* ZrPt2S2Se4 (Cm, monoclinic), two-dimensional crystal, 4 layers: r²SCAN+D3(BJ) (remark: doubtful) electron affinity χ 5.0 eV
* La3CuO6 (P2/m, monoclinic), (110) facet, 6.3 Å film: DFT (r2SCAN) electron affinity χ 4.0 eV
* Cd2ZnSe3, (110)-cut slab, about 8 Å thick ({21-30} on the underlying hexagonal axes), with S for the outermost Se: DFT-LDA electron affinity χ 4.5 eV
* Ca3InN3 (P63/m, hexagonal), (0001) facet, 5.0 Å film: HISS+SOC electron affinity χ 2.3 eV
* HgTeSe2, Sb_Se in a sheet, 1 in 24: DFT-LDA (remark: doubtful) electron affinity χ 5.4 eV
* Ag3MnF7, (010) film, about 11 Å thick (on the ordered crystal's own axes), with Na for the outermost Ag: hybrid DFT (HSE06) electron affinity χ 4.3 eV
* Hf5S6Se4 (C2/m, monoclinic), two-dimensional crystal, 2 layers: HSE06+D3(BJ) electron affinity χ 4.9 eV
* Ga2AlPAs2 (Imm2), (010) surface, 5.9 Å film: HSE06@PBE electron affinity χ 4.7 eV
* YbCuBi (P63mc, hexagonal), (10-10) facet, 4.0 Å film: hybrid DFT (HSE06) electron affinity χ 3.3 eV
* MnTeMoO6, V_O⁰ (site 3 of 3) in a sheet, 36-atom cell: hybrid DFT (HSE06) (remark: doubtful) electron affinity χ 4.4 eV
* Ba4SbBr5 (C2/m), (010) surface, 9.8 Å film: DFT (PBEsol) electron affinity χ 2.9 eV
* Cs2MoOBr5 (I4mm, tetragonal), (100) facet, 7.5 Å film: DFT (PBEsol) electron affinity χ 4.7 eV
* AlSiP3 (Pnma, orthorhombic), (001) facet, 6.1 Å film: HSE12s electron affinity χ 3.8 eV
* CaCu2O3 (Pmmn), (100) surface, 4.1 Å film: SG4 electron affinity χ 4.3 eV
* LiRaFeF6 (P312, trigonal), (11-20) facet, 8.0 Å film: r²SCAN+rVV10 electron affinity χ 4.7 eV
* CuAlSeTe (Cc, monoclinic), (010) facet, 8.2 Å film: WC electron affinity χ 3.6 eV
* La2NiRuO6 (P21/c), (010) surface, 11.3 Å film: DFT (r2SCAN) electron affinity χ 4.1 eV
* Ga2Te5 (Cmc21, orthorhombic), two-dimensional crystal, 2 layers: HSE06+D3 (remark: doubtful) electron affinity χ 3.9 eV
* CaMnF6 (C2/m, monoclinic), (010) facet, 14.3 Å film: TM electron affinity χ 6.0 eV
* Pb3SeTe2 (Pmmn, orthorhombic), (010) facet, 9.5 Å film: DFT (PBEsol) electron affinity χ 3.8 eV
* La2GeI2 (R-3m, rhombohedral), two-dimensional crystal, 1 layer: rev-vdW-DF2 electron affinity χ 4.6 eV
* Mg2CdHgSe4 (P3m1, trigonal), (11-20) facet, 4.3 Å film: DFT-LDA electron affinity χ 3.9 eV
* Sc2SbBi (Pbcm, orthorhombic), (010) facet, 3.6 Å film: DFT (PBEsol) electron affinity χ 4.8 eV
* Al2BAs3 (Imm2, orthorhombic), (010) facet, 11.4 Å film: DFT (r2SCAN) electron affinity χ 4.0 eV
* YTaN2O (Pmc21, orthorhombic), (110) facet, 9.0 Å film: HISS electron affinity χ 2.1 eV
* BaAl2S4 (I422, tetragonal), (100) facet, 7.7 Å film: DFT-LDA electron affinity χ 3.2 eV
* Y2MnAsO8 (I-4m2), (100) surface, 3.5 Å film: HISS electron affinity χ 4.2 eV
* orthorhombic YInO3, (100) facet, 8.7 Å film: MS0 electron affinity χ 3.6 eV
* AgAlS2 (Pna21, orthorhombic), (100) facet, 13.2 Å film: DFT (PBEsol) electron affinity χ 4.3 eV
* CsNaHgTe2 (I-4m2, tetragonal), (100) facet, 9.5 Å film: DFT (PBEsol) electron affinity χ 3.5 eV
* Y2Se3 (R-3c, rhombohedral), (10-11) facet, 11.7 Å film: r²SCAN+rVV10 electron affinity χ 3.6 eV
* BaSnO3 (C2/c, monoclinic), (001) facet, 11.0 Å film: BLYP electron affinity χ 2.1 eV; vs observed: BaSnO3 (Pm-3m): electron affinity = 3.91 eV